DFT results

According to DFT (PBEsol), the band of the O-H stretch of weakly hydrogen-bonded OH bonded to Si (the higher in wavenumber of 2 such; one mode per cell) at the reacting site before the step O-HfI3* + H2O → O-HfI2(OH)* + HI (earlier: HfI4 binds at O-H and loses I as HI) on hydroxylated α-cristobalite SiO2(101) (single silanols, 4.9 OH/nm²) (A_cell = 1.6 nm²) (remark: not checked against measurements) has an infrared intensity (per cell, field normal to the surface) of 1.2 km/mol.